Calculated properties

formula; space group; case; method; remark; result
the Σ43 (556)[1-10] symmetric tilt grain boundary in bcc W; -; -; DFT (PBEsol); not checked against measurements; work of separation 5.33 J m-2
MnP-type PdSi; -; -; rev-vdW-DF2; counts from a falsely ferromagnetic state of an element; ΔH_f(298 K), harmonic approximation -0.521 eV/atom
monoclinic As2Se3; C2/m; point defect Na_i; r2SCAN+rVV10; -; nearest-neighbour Na–Se distance, charge state +1 2.77 angstrom
one ruthenium atom on an unsupported GaSe monolayer with one selenium vacancy on the upper side; -; -; r2SCAN+rVV10; "not checked against measurements; a trap on the path costs more to leave; from below, a trap on the path costs more to leave; the highest hop lies on one face, not in the crossing; assumes that the spin changes freely; leaving the opening costs more"; "through-sheet diffusion barrier from above, starting at the landing site 3.00 eV; through-sheet diffusion barrier from below, starting at the landing site 0.09 eV"
cubic AsB; F-43m; Shockley partial with its Burgers vector at 90° to the dislocation line, Burgers vector 1/6⟨112⟩, line along ⟨110⟩, glide plane (111), core structure: glide set, with the single-period reconstruction, dipole array with cores 16 Å apart; DFT (r2SCAN); "not checked against measurements; the cell has little or no gap, so it may not be converged"; "E_c at r_0 = b, As/B core average 0.302 eV/Å; average line energy of the As- and B-terminated dislocation cores, sum of core, elastic strain and fault terms 0.952 eV/Å"
short-circuited TaC(111)/Hf0.5Zr0.5O2(001)/TaC(111) capacitor with a polar Pca2_1 film and C-terminated electrodes; -; 8 cation planes thick, ordered alloy, rock-salt TaC strained to fit the film, single domain, polarization counted from cubic fluorite; TASK on r2SCAN+rVV10 geometries; "the same calculation in HSE06 missed its lab check; an electrode reconstructed; an interface reacted"; "n-type SBH (polarization away from the interface) 2.59 eV; E_C − E_F at the interface that the polarisation points towards 2.79 eV; p-type Schottky barrier with polarisation pointing away from the interface 2.81 eV; depth of the valence-band maximum below the electrode Fermi level (P toward the interface) 2.61 eV"
dissociative electron ionisation of an isolated PbOCl molecule giving neutral PbCl, O⁺ and 2 outgoing electrons; -; -; r2SCAN-D4//ωB97X-D3(BJ); not checked against measurements; thermochemical reaction threshold ΔE(0 K) 16.53 eV
gas-phase reaction of Co(CO)2(NO) with HCl giving the oxidative-addition product CoHCl(CO)2(NO); -; -; PBE0-D3(BJ)//ωB97X-D3(BJ); "the same calculation in ωB97M-V missed its lab check on transition metals' reaction enthalpies; spin-contaminated; the path may end in a higher isomer of the product"; Δ_rH(298 K) -11.1 kJ mol⁻¹
monoclinic (P21/c) HfO2 with Sm on 18.8% of the cation sites and compensating vacancies on 4.69% of the O sites; -; stress-free, one quasi-random Hf26Sm6O61 cell; r2SCAN+rVV10; not checked against measurements; "polycrystalline bulk modulus in the Hill approximation 186 GPa; G_VRH 85 GPa"
single Ta atom on free-standing monolayer 1H-WSe2 with a V_WSe6 vacancy complex (one W and its six Se neighbours missing); -; -; RPBE on r2SCAN+rVV10 geometries; "the same calculation in r2SCAN+rVV10 missed its lab check; may not be converged; the empty opening is metastable"; "energy of the transition state for crossing the sheet, with the free atom as zero -8.40 eV; ΔE_TS for passing through the sheet (ref. adatom on pristine sheet) -7.21 eV"
O-vacancy defect in an a-In-Zn-O film composition of In:Zn = 1:2 (atomic); -; sample-averaged; HSE06 (relaxed in HSE06); "a learned potential made the glass; not checked against measurements; the RPA puts such levels lower in energy; some of its traps are shallow in r2SCAN, and may ionise in a larger cell"; thermodynamic (+2/0) level measured downwards from the conduction band minimum, with the site optimized separately for each charge state -0.38 eV
InGaZnO4 in the amorphous state; -; "Ga atom (bonded to 5 O; 3.90 Å from the defect) at an O vacancy (charge 0; the missing O was bonded to 2 In, 1 Ga and 1 Zn; nearest metals Ga at 1.4 Å, In at 2.0 Å, Zn at 2.5 Å, In at 2.7 Å and Zn at 3.2 Å)"; HSE06 on r2SCAN geometries; "such values missed their lab check; a learned potential made the glass; the sign means little, as η is near 1"; ⁷¹Ga quadrupolar coupling constant C_Q -8.0 MHz